Computed values

| formula | space group | method | direct absorption edge (α = 1 μm⁻¹) [eV] | calculated absorption edge offset above Eg [eV] | direct absorption edge (α = 10 μm⁻¹) [eV] | direct absorption coefficient at 589 nm [per μm] | ideal PCE at 0.5 μm absorber thickness (direct transitions only) [%] |
|---|---|---|---|---|---|---|---|
| TlNiPuF6 | P-31c | r2SCAN+U shifted to the HSE06 gap | 4.69 | 0.83 | 7.22 | 0.00 | 0.0 |
| kappa-Al2O3 | - | r2SCAN shifted to the HSE06 gap | 7.08 | 0.08 | 8.24 | 0.00 | 0.0 |
| monoclinic Sr6TeSe5 | C2/m | r2SCAN+rVV10 shifted to the HSE06 gap | 3.42 | 0.54 | 3.73 | 0.00 | 1.4 |
| triclinic C9H25NOPbSi2 | P-1 | r2SCAN+rVV10 shifted to the HSE06 gap | 4.47 | 0.07 | 4.52 | 0.00 | 0.0 |
| C11H14ClN3O2S | P-1 | r2SCAN+rVV10 shifted to the HSE06 gap | 4.39 | 0.07 | 4.43 | 0.00 | 0.0 |
| triclinic K7(P6O18)(NO3)·H2O | P1 | r2SCAN shifted to the HSE06 gap | 6.38 | 0.56 | 7.07 | 0.00 | 0.0 |
| CdRhF5 | C2/c | r2SCAN shifted to the HSE06 gap | 3.83 | 0.67 | 4.07 | 0.00 | 0.4 |
| orthorhombic C4H14F5InN2 | Ibam | r2SCAN+rVV10 shifted to the HSE06 gap | 7.58 | 0.10 | 8.02 | 0.00 | 0.0 |
| trigonal TlLiSiF6 | P312 | r2SCAN shifted to the HSE06 gap | 6.53 | 0.21 | 6.56 | 0.00 | 0.0 |
| α-BP3N6 | - | r2SCAN shifted to the HSE06 gap | 6.07 | 0.09 | 6.59 | 0.00 | 0.0 |
| CaCu2O4 | I41/amd | r2SCAN shifted to the HSE06 gap | 3.12 | 0.47 | 3.97 | 0.00 | 2.7 |
| NaBi3O2(AsO4)2 | P1 | r2SCAN shifted to the HSE06 gap with spin–orbit coupling | 4.00 | 0.36 | 4.44 | 0.00 | 0.2 |
| monoclinic Ba3Si3ON5Cl | Cc | r2SCAN shifted to the HSE06 gap | 3.90 | 1.12 | 5.02 | 0.00 | 0.9 |
| rhombohedral InScTl2F6 | R-3 | r2SCAN shifted to the HSE06 gap | 4.08 | 0.65 | 4.11 | 0.00 | 0.0 |
| orthorhombic ScPbRbF6 | Imma | r2SCAN shifted to the HSE06 gap with spin–orbit coupling | 5.44 | 0.28 | 5.71 | 0.00 | 0.0 |
| La3Si2O8Cl | C2/c | r2SCAN shifted to the HSE06 gap | 6.98 | 0.06 | 7.16 | 0.00 | 0.0 |